First-principles data

| Crystal | Method | Remark | Work of separation to the crystal's plain, relaxed faces [J/m²] | Work of cleaving the perfect crystal on the boundary's planes [J/m²] |
|---|---|---|---|---|
| Σ37 (750)[001] symmetric tilt grain boundary in fcc Rh | DFT-r2SCAN | not checked against measurements | 3.95 | 5.45 |